## pseudomorphic Pb/W(100)
RPBE results
remark: the same calculation in r2SCAN+rVV10 missed its lab check on wetting; a layer relaxed to another structure in this method
formation energy per atom of monolayer 3 relative to the unstrained bulk metal: 0.17 eV
burial energy per atom of the first monolayer, below the substrate's top layer: 4.37 eV

## pseudomorphic Rh/Pt(100)
r2SCAN+rVV10 results
remark: this method missed its lab check on wetting; the program warned about an electronic state
formation energy per atom of monolayer 3 relative to the unstrained bulk metal: 0.06 eV

## pseudomorphic Ni/Al(110)
rev-vdW-DF2 results
remark: the same calculation in r2SCAN+rVV10 missed its lab check on wetting; two layers have merged into one denser, buckled layer; includes a change of the substrate itself; a form with a torn or sheared substrate is lower
formation energy per atom of monolayer 3 relative to the unstrained bulk metal: -0.29 eV
energy to add 3 monolayers together from the unstrained bulk metal, per cell with one atom in each: -0.05 eV

## pseudomorphic W/Au(100)
RPBE results
remark: the same calculation in r2SCAN+rVV10 missed its lab check on wetting; a stack has a lower form in a 2×2 cell; a layer relaxed to another structure in this method
formation energy per atom of monolayer 3 relative to the unstrained bulk metal: 0.67 eV